{"compound": "Fe_3 cluster on monolayer MoTe2", "system": "lowest form found, unreacted with the surface", "method": "DFT-PBEsol", "remark": "the same calculation in r2SCAN+rVV10 missed its lab check; an atom lies within the surface; rests on an intact structure that is metastable against reacting with the surface", "energy per atom relative to the bulk metal [eV]": 2.13, "Eb = (E_slab + n E_atom − E_cluster/slab)/n [eV]": 3.53}
{"compound": "Pd cluster of 2 atoms on the Si(111) surface, each top Si site bearing a single CH3", "system": "lowest form found, unreacted with the surface", "method": "DFT-PBEsol", "remark": "the same calculation in r2SCAN+rVV10 missed its lab check; an atom lies within the surface; the lowest form lies wholly beneath the top layer; a much lower form may have been missed; rests on an intact structure that is metastable against reacting with the surface; a lower structure may have been missed; the heaped form may be barely stable, or a saddle; the flat form isn't level", "energy per atom relative to the bulk metal [eV]": 0.46, "Eb = (E_slab + n E_atom − E_cluster/slab)/n [eV]": 3.99}
{"compound": "5-atom copper cluster adsorbed on the α-cristobalite SiO2(101) surface bearing 2.4 trimethylsiloxy and 2.4 OH groups per nm²", "system": "lowest form found, unreacted with the surface", "method": "rev-vdW-DF2", "remark": "the same calculation in r2SCAN+rVV10 missed its lab check; may include a change of the surface itself; an atom lies within the surface; a cluster changed between flat and heaped in this method; the flat form isn't level", "energy per atom relative to the bulk metal [eV]": 1.68, "Eb = (E_slab + n E_atom − E_cluster/slab)/n [eV]": 1.92}